* SnSi2O6 in C2: DFT (PBEsol) (remark: doubtful) m<sub>h</sub>* (harmonic average over directions) 3.123 m0
* VLi<sub>4</sub>CO<sub>6</sub> in C2, #5: r2SCAN+rVV10 (remark: doubtful) m<sub>h</sub>* (harmonic average over directions) 8.786 m0